{"compound": "Nb3Cr3C4", "space_group": "P-3m1", "system": "at p = 5 GPa", "method": "GGA-PBEsol", "computed bandgap [eV]": 0.00}
{"compound": "Ti4Hf3N7", "space_group": "R-3m", "system": "at p = 16 GPa", "method": "DFT-LDA", "computed bandgap [eV]": 0.00}